Simulation summary

Calculations on the (001) surface of MgCd2ZnSb4 (P21) with r2SCAN yield an ionization potential of 4.67 eV.
With PBEsol, we obtain for the calcium chromium oxide Ca3Cr2O8 (No. 15) a formation energy of -2.53 eV/atom.
With a fit to the RPA's screening (on r²SCAN's bands), we obtain for InSi2P (No. 31) an inverse range of the screening of 1.21 Å⁻¹.
Calculations on Si7C8P (No. 216) with r²SCAN, from the optical spectrum yield a plasma energy of the free electrons of 4.04 eV.